formula, case, method, remark, result
a-In–Ga–Zn–O with cation ratio In:Ga:Zn = 2:1:1, "Ga atom (neighbours O at 1.82, 1.88 and 1.88 Å; H at 1.64 Å; nearest metal Zn at 3.06 Å; 1.64 Å from the defect) at an O vacancy holding one H (charge +1; as H on metal; the missing O was bonded to 1 In, 1 Ga and 1 Zn; nearest metals Ga at 1.7 Å, Zn at 2.1 Å, In at 2.1 Å, In at 3.6 Å and In at 3.8 Å)", HSE06 on r2SCAN geometries, such values missed their lab check; a learned potential made the glass, quadrupole coupling C_Q of ⁷¹Ga -12.7 MHz; field-gradient asymmetry η 0.41
low-density a-InGaZnO4 (ρ = 4.75 g/cm³), "Ga atom (bonded to 4 O; 2.39 Å from the defect) at interstitial H (charge -1; as a hydroxyl; nearest metals Ga at 2.4 Å, In at 2.5 Å, In at 2.6 Å, In at 2.8 Å and Ga at 3.0 Å)", r²SCAN, "such values missed their lab check; a learned potential made the glass; it may ionize in a larger cell; metals trap two of the electrons, and in HSE06 such forms are almost never as stable as charge +1; the sign means little, as η is near 1", quadrupole coupling C_Q of ⁷¹Ga -12.2 MHz; field-gradient asymmetry η 0.99
amorphous Ga2O3 (a-Ga2O3), "Ga atom (bonded to 4 O; 4.00 Å from the defect) at an O vacancy (charge 0; the missing O was bonded to 3 Ga; nearest metals Ga at 1.2 Å, Ga at 1.9 Å, Ga at 2.5 Å, Ga at 3.3 Å and Ga at 3.4 Å)", LAK on r2SCAN geometries, such values missed their lab check; a learned potential made the glass; includes a lasting rearrangement of the glass, quadrupole coupling C_Q of ⁷¹Ga -19.6 MHz
In-Ga-O in the amorphous phase (In:Ga at. ratio 1:5), "Ga atom (bonded to 4 O at 1.80 to 1.88 Å) (the lower in coupling of 2 such), pristine, quenched model 1", HSE06 on r2SCAN geometries, such values missed their lab check; a learned potential made the glass, quadrupole coupling C_Q of ⁷¹Ga -17.2 MHz
Ga-Zn-O in the amorphous phase (Ga:Zn at. ratio 1:1), "Ga atom (bonded to 5 O; 3.78 Å from the defect) at an O vacancy (charge +2; the missing O was bonded to 1 Ga and 3 Zn; nearest metals Ga at 2.5 Å, Zn at 2.6 Å, Zn at 2.7 Å, Zn at 2.8 Å and Ga at 3.6 Å)", LAK on r2SCAN geometries, such values missed their lab check; a learned potential made the glass; includes a lasting rearrangement of the glass, quadrupole coupling C_Q of ⁷¹Ga 13.1 MHz
a-In–Ga–Zn–O with cation ratio In:Ga:Zn = 2:2:1, "Ga atom (bonded to 4 O at 1.82 to 1.88 Å), pristine, quenched model 7", r²SCAN, such values missed their lab check; a learned potential made the glass, quadrupole coupling C_Q of ⁷¹Ga 16.4 MHz; field-gradient asymmetry η 0.79
In-Ga-O in the amorphous phase (In:Ga at. ratio 3:1), "Ga atom (bonded to 5 O at 1.87 to 2.26 Å), pristine, quenched model 1", LAK on r2SCAN geometries, such values missed their lab check; a learned potential made the glass, quadrupole coupling C_Q of ⁷¹Ga -7.3 MHz
a-In–Ga–Zn–O with cation ratio In:Ga:Zn = 3:1:2, "Ga atom (bonded to 4 O; 3.19 Å from the defect) at an O vacancy (charge +2; the missing O was bonded to 2 In and 1 Zn; nearest metals Zn at 2.0 Å, In at 2.3 Å, In at 2.6 Å, Ga at 3.2 Å and Zn at 3.3 Å)", LAK on r2SCAN geometries, such values missed their lab check; a learned potential made the glass, quadrupole coupling C_Q of ⁷¹Ga 8.9 MHz
a-In–Ga–Zn–O with cation ratio In:Ga:Zn = 1:2:1, "Ga atom (bonded to 4 O at 1.83 to 1.88 Å) (the lower in coupling of 2 such), pristine, quenched model 2", r2SCAN with semicore states, such values missed their lab check; a learned potential made the glass, quadrupole coupling C_Q of ⁷¹Ga 7.9 MHz